Calculated properties

r2SCAN predicts that the cesium tungsten oxide CsW$_{2}$O$_{6}$ (Fd$\bar{3}$m) has a volume of 15.3 Å3/atom.

Boltzmann equation in r²SCAN predicts that the iron tin sulfide Fe$_{2}$SnS$_{4}$ (Pnma) (remark: without scattering by spins) has a lattice thermal conductivity anisotropy ratio κ$_{max}$/κ$_{min}$ at 300 K (BTE, r2SCAN) of 1.52, a lowest directional κ$_{L}$ at 300 K (r2SCAN, phonon BTE) of 0.78 W/m-K, a direction-averaged lattice contribution to the thermal conductivity at 300 K from Boltzmann transport theory at the r2SCAN level of 1.01 W/m-K and an isotropically averaged lattice contribution to the thermal conductivity for a crystallite size of 50 nm at 300 K (DFT, r2SCAN) of 0.8 W/m-K.